PET-MAD-S 1.6 (machine-learned potential) gives CsBrF2 (Pnnm) an average volume per atom of 28 Å3/atom.
PET-OMAD-S (machine-learned potential) gives ZnSiN2 (I-42d) a lowest ω_opt(Γ) (< 0 if imaginary) of 167.6 1/cm.